- reaction Ru(dmbd)(CO)3* → Ru(CO)3* + dmbd* on Ru(0001) precovered with 7.5 O per nm², 1.59 nm² cell, dmbd: 2,3-dimethylbutadiene: harmonic transition-state theory on optB88-vdW//rev-vdW-DF2 (remark: the same calculation in rev-vdW-DF2 missed its lab check on clean surfaces' barriers; a lower path may have been missed; only an estimate, as no saddle converged; may be too fast, as any rise to the separated fragments isn't counted) log10 of the reaction probability per collision from the gas (300 °C, if the layer doesn't block it) 0.0
- reaction Mo(N(CH3)2)4* → Mo(CH3NCH2)(N(CH3)2)3* + H* on Mo(110) precovered with 9.1 NH per nm², surface cell area 1.75 nm²: harmonic transition-state theory on RPBE//rev-vdW-DF2 (remark: the layer rearranges into a higher form than its reference, and a lower one may exist; may be too fast, as any rise to the separated fragments isn't counted) log10 of the reaction probability per collision from the gas (300 °C, if the layer doesn't block it) -40.9